Sc2YAlN4 (P4mm), on the lattice of Sc2InAlN4 by DFT-LDA -> density of states within about 0.2 eV of the Fermi level 0.023 states/eV per atom
OCl2 (I41/amd) by evGW0@r2SCAN -> theoretical smallest direct gap 4.482 eV
CsIn2 (Imma) by DFT (PBEsol) -> bulk modulus 21 GPa
δ-GaSe (P63mc), +1% uniaxial strain along [11-20] by r2SCAN+D3(BJ) -> mean transverse strain -0.238 %
Cu2PS4 (I-42m), -1.2% biaxial strain in the (001) plane by MGGAC -> density of states within about 0.2 eV of the Fermi level 0.988 states/eV per atom
MgCdZnO3 (R3m) by DFT (r2SCAN) -> volume 13 Å³/atom
SrZn2Bi2 (P-3m1) by hybrid DFT (HSE06) -> elastic Debye temperature 144.7 K
InSn2 (Pnnm) by rev-vdW-DF2 (remark: doubtful: it includes the strain energy of another functional's geometry) -> energy of formation 0.2 eV/atom
CdIn2SiAs4 (I-42m) by DFT (r2SCAN) (remark: without LO-TO splitting) -> top optical phonon 371 cm-1
Nb2MoO8 (Cmm2) by TASK (remark: doubtful) -> mean electron mass 1.60 m_e
Ta2SiGe (Amm2) by DFT (PBEsol) (remark: doubtful) -> mean Fermi velocity 4.506 10⁵ m/s
VMoSi2C4 (P3m1) by hybrid DFT (HSE06) -> energy of formation 0.1 eV/atom
Ga4AlP4Sb (Imm2), -3% biaxial strain in the (001) plane, other dimensions held by TASK -> theoretical band gap 1.1 eV
MgGa2SiN4 (I-42m), +3% biaxial strain in the (001) plane by DFT (PBEsol) -> lowest optical phonon at the zone centre (negative if imaginary) 200.8 cm⁻¹, mean lattice thermal conductivity at 300 K 59.33 W/(m K), lattice thermal conductivity across the c axis at 300 K 62.52 W/(m K), mean lattice thermal conductivity at 300 K with a single isotope of each element 62.48 W/(m K)
GaAl2As3 (I-4m2), at 2 GPa by GW (G0W0 from r2SCAN) -> theoretical band gap 2.0 eV
Gd3YO (Pm-3m), at 0.5 GPa by PBEsol+SOC -> net moment 4.3 μB/atom